DFT results

## WSeTe, 2D form, both in-plane lattice constants changed by -0.5%
HSE results
remark: doubtful
IP: 5.62 eV